Simulation summary

ωB97M-V//ωB97X-D3(BJ) gives gaseous CH2NHMe (name: methylaminomethyl radical) (remark: not checked against measurements) a vertical ionization energy of 6.58 eV.
ωB97M-V//ωB97X-D3(BJ) predicts that gaseous HfOCl2 (name: dichlorooxohafnium) (remark: not checked against measurements) has a vertical ionization energy of 11.06 eV, an adiabatic ionization energy of 10.28 eV, a vertical electron affinity of 2.02 eV, an adiabatic electron affinity of 2.08 eV and an anion vertical detachment energy of 2.24 eV.
ωB97M-V//ωB97X-D3(BJ) predicts that gaseous SiFBr2I (name: dibromofluoroiodosilane) has a vertical ionization energy of 10.13 eV and an adiabatic ionization energy of 9.87 eV.
CCSD(T)//ωB97X-D3(BJ) gives gaseous AsHI (name: hydridoiodoarsenic) (remark: not checked against measurements) a vertical ionization energy of 8.40 eV, an adiabatic ionization energy of 8.42 eV and an adiabatic electron affinity of 1.74 eV.
CCSD(T)//ωB97X-D3(BJ) gives gaseous BBr2 (name: boron dibromide) (remark: not checked against measurements) a vertical ionization energy of 8.37 eV, a vertical electron affinity of 0.93 eV, an adiabatic electron affinity of 1.71 eV and an anion vertical detachment energy of 2.55 eV.
CCSD(T)//ωB97X-D3(BJ) predicts that gaseous MnCl (name: manganese monochloride) (remark: not checked against measurements) has a vertical ionization energy of 8.03 eV, an adiabatic ionization energy of 7.89 eV, a vertical electron affinity of 1.35 eV, an adiabatic electron affinity of 1.41 eV and an anion vertical detachment energy of 1.52 eV.
ωB97M-V//ωB97X-D3(BJ) predicts that gaseous WOCl3 (name: trichlorooxotungsten) (remark: not checked against measurements) has a vertical ionization energy of 8.61 eV, an adiabatic ionization energy of 8.17 eV, a vertical electron affinity of 2.11 eV, an adiabatic electron affinity of 2.52 eV and an anion vertical detachment energy of 3.01 eV.
ωB97M-V//ωB97X-D3(BJ) predicts that gaseous SeH(NCO) (name: hydrido(isocyanato)selenium) (remark: not checked against measurements) has a vertical ionization energy of 9.29 eV, an adiabatic ionization energy of 9.11 eV and an adiabatic electron affinity of 1.55 eV.
r²SCAN-D4//ωB97X-D3(BJ) predicts that gaseous MoPhCl5 (name: pentachloro(phenyl)molybdenum) (remark: not checked against measurements) has a vertical ionization energy of 8.83 eV, an adiabatic ionization energy (the cation is rearranged) of 6.61 eV, a vertical electron affinity of 3.69 eV, an adiabatic electron affinity of 4.10 eV and an anion vertical detachment energy of 4.12 eV.
ωB97M-V//ωB97X-D3(BJ) predicts that gaseous iPrOH (name: isopropanol) has a vertical ionization energy of 10.37 eV and an adiabatic ionization energy of 9.84 eV.
CCSD(T)//ωB97X-D3(BJ) predicts that gaseous SnBr2 (name: tin dibromide) (remark: not checked against measurements) has a vertical ionization energy of 9.71 eV, an adiabatic ionization energy of 9.53 eV, a vertical electron affinity of 1.49 eV, an adiabatic electron affinity of 1.73 eV and an anion vertical detachment energy of 1.83 eV.
ωB97M-V//ωB97X-D3(BJ) gives gaseous GeOBr2 (name: dibromooxogermanium) a vertical ionization energy of 10.45 eV.
ωB97M-V//ωB97X-D3(BJ) predicts that gaseous i-Si4H10 (name: isotetrasilane) has a vertical ionization energy of 9.84 eV and an adiabatic ionization energy of 8.93 eV.
CCSD(T)//ωB97X-D3(BJ) predicts that gaseous WSCl (name: chlorosulfidotungsten) (remark: not checked against measurements; spin-contaminated) has a vertical ionization energy of 8.93 eV.
ωB97M-V//ωB97X-D3(BJ) predicts that gaseous InMe2(tBu) (name: (tert-butyl)dimethylindium) (remark: not checked against measurements) has a vertical ionization energy of 8.01 eV, an adiabatic ionization energy of 7.03 eV, an adiabatic electron affinity of 0.40 eV and an anion vertical detachment energy of 1.11 eV.
r²SCAN-D4//ωB97X-D3(BJ) gives gaseous Me2NNH2 (name: 1,1-dimethylhydrazine) (remark: this method's mean absolute error is over its lab check's limit) a vertical ionization energy of 8.54 eV.
B2GP-PLYP-D3(BJ)//ωB97X-D3(BJ) predicts that gaseous WCp(CO) (name: carbonyl(cyclopentadienyl)tungsten) (remark: not checked against measurements; a ground state's spin is unsure) has a vertical ionization energy of 6.95 eV, an adiabatic ionization energy of 6.27 eV and a vertical electron affinity of 0.91 eV.
r²SCAN-D4//ωB97X-D3(BJ) predicts that gaseous GaCl2Br (name: bromodichlorogallium) (remark: this method's mean absolute error is over its lab check's limit) has a vertical ionization energy of 10.77 eV.
ωB97M-V//ωB97X-D3(BJ) gives gaseous SnCl2(NMe2)2 (name: dichlorobis(dimethylamido)tin) (remark: not checked against measurements) a vertical ionization energy of 8.59 eV, an adiabatic ionization energy of 7.82 eV, an adiabatic electron affinity of 1.58 eV and an anion vertical detachment energy of 2.91 eV.
B2GP-PLYP-D3(BJ)//ωB97X-D3(BJ) predicts that gaseous AlH3(SMe2) (name: (dimethyl sulfide)trihydridoaluminium) (remark: not checked against measurements) has a vertical ionization energy of 9.93 eV, an adiabatic ionization energy of 8.76 eV, an adiabatic electron affinity (the anion is in loosely held pieces) of 0.42 eV and an anion vertical detachment energy (the anion is in loosely held pieces) of 3.85 eV.
CCSD(T)//ωB97X-D3(BJ) predicts that gaseous YCp (name: (cyclopentadienyl)yttrium) (remark: not checked against measurements; a ground state's spin is unsure) has a vertical ionization energy of 5.74 eV, an adiabatic ionization energy of 5.69 eV, a vertical electron affinity of 0.32 eV and an adiabatic electron affinity of 0.40 eV.
B2GP-PLYP-D3(BJ)//ωB97X-D3(BJ) gives gaseous Ti(NEt2)2 (name: bis(diethylamido)titanium) (remark: not checked against measurements) a vertical ionization energy of 5.55 eV, an adiabatic ionization energy (the cation is rearranged) of 5.08 eV and a vertical electron affinity of 0.01 eV.
B2GP-PLYP-D3(BJ)//ωB97X-D3(BJ) gives gaseous ZrCl(NMe2)2 (name: chlorobis(dimethylamido)zirconium) (remark: not checked against measurements) a vertical ionization energy of 5.91 eV, an adiabatic ionization energy of 5.86 eV, a vertical electron affinity of 0.36 eV, an adiabatic electron affinity of 0.41 eV and an anion vertical detachment energy of 0.49 eV.
B2GP-PLYP-D3(BJ)//ωB97X-D3(BJ) predicts that gaseous Nb(OH)3 (name: trihydroxoniobium) (remark: not checked against measurements; a ground state's spin is unsure) has a vertical ionization energy of 6.29 eV and an adiabatic ionization energy of 6.24 eV.